DFT results

[Ru(C6H18N4)(H2O)2]³⁺ in aqueous solution, octahedral, doublet, ligand bound by 4 amine N; ligand, in any protonation state: triethylenetetramine by ωB97M-V/SMD//B3LYP-D4 with no outer waters -> min. WBO(Ru–N_amine) 0.41, highest Wiberg index of the Ru–N(amine) bonds to the ligand 0.50, Wiberg bond order between Ru and coordinated water 0.30